When the complex formed by a C-on-N substitution and a B-on-Si substitution in beta-silicon nitride (P6_3/m, #176) (3-fold Si-coordinated N site, mean distance 1.73 Å, total magnetic moment 0 μB for q = 0 and 1 μB for q = -1) is calculated with DD-r2SCAN (remark: such values missed their lab check), the vertical emission energy for radiative electron capture at charge state 0 is 1.48 eV, the vertical excitation energy from the defect level to the CBM, initial charge state -1 is 5.83 eV, the vertical emission energy for radiative hole capture at charge state -1 is 1.12 eV and the vertical photoionisation energy for hole release from charge state 0 is 5.47 eV.

We ran r2SCAN on a freestanding nanowire (growth direction [100], diameter 0.42 nm) of zirconium disilicide (Cmcm, #63) (ZrSi2 per period, 3 atoms in total) (remark: magnetic here, unlike the bulk, perhaps spuriously; another spin state competes) and found that its Fermi-level DOS per atom is 0.584 states/(eV atom).

When an O vacancy near the interface of orthorhombic Hf0.5Zr0.5O2(100) on amorphous Al2O3 (0.1 Å into the amorphous Al2O3 from interface 2, at a site bonded to 2 Al + 1 Hf + 1 Zr) is calculated with r2SCAN (remark: one site in one model; a metastable level in HSE06; a lower structure may be missing; the same calculation in HSE06 missed its lab check), the trap level E_t(+2/+1) referenced to E_V of orthorhombic Hf0.5Zr0.5O2 is 3.58 eV.

We ran ωB97X-D3(BJ) on the reactant complex of the gas-phase reaction HfCp2Cl2 + Si(OSiH3)3 → HfCp2Cl + SiCl(OSiH3)3 (doublet; second reactant: a molecular model of an E′ centre, which is a threefold Si with an unpaired electron; surface modeled: silica) and found that its ΔS(298 K, 1 bar) relative to separated reactants is -237.6 J/(mol K), its length of the additional Hf-Si bond between the two reactants is 3.02 Å, its Mayer bond order (MBO) of the additional Hf–Si bond linking the reactants is 0.40, its sum of Hirshfeld charges on the atoms of the first reactant is 0.17 e and its net spin population on the first reactant fragment is 0.48.

When the reaction OH(surface) + 1/2 F2(g) → F(surface) + 1/2 O2(g) + 1/2 H2(g) on tetragonal SrTiO3(001), SrO-ended, hydroxylated and restructured, bearing OH bridged between two Sr as well as lattice OH, with 5.0 OH nm⁻² replaced by F (1.21 nm^2 surface supercell) is calculated with r2SCAN+rVV10 (remark: not checked against measurements), the mean differential reaction energy over the range from zero to this coverage is -1.00 eV.

We ran PBEsol on HSE06 geometries on a Si dangling bond (backed by three Si) with P in place of the Si (charge 0; 0.7 Å into the Si from the interface; nearest its centre are P at 0.0 Å, Si at 2.3 Å and Si at 2.3 Å) in a stack of Al2O3 on Si(001) (remark: atoms' shifts narrowly missed their lab check; one small model of the interface) and found that its initial-state Al 2p binding energy shift due to the defect, for a single atom 4.0 Å from the defect centre is -0.07 eV.

When MgZnO2 (Pmc21) with 6.25% of the Zn sites occupied by Sb (1.3×10²¹ cm⁻³) (ordered alloy host, neutral dopants in a periodic supercell, lattice fixed at undoped r2SCAN values, C_s site, without spin-orbit coupling) is calculated with r2SCAN (remark: the same calculation in HSE06 missed its lab check; another form is close in energy, and other methods may prefer it; the Fermi level is uncertain), the height of the Fermi level above the valence band top is 3.703 eV and the absorption-edge blueshift is 1.058 eV.

We ran BEEF-vdW on rescaled rev-vdW-DF2 geometries on out-diffusion of fluorine at the (10-11) face of ruthenium (1.5 × 10¹⁴ F atoms/cm², migration from the most favorable site 2.15–4.3 Å deep to the most favorable one no deeper than 2.15 Å) (remark: not checked against measurements; metastable, as a structure with a displaced host atom lies lower; the saddle leads to a state with a displaced host atom) and found that its energy barrier for the entire pathway, neglecting zero-point vibrational energy is 0.54 eV.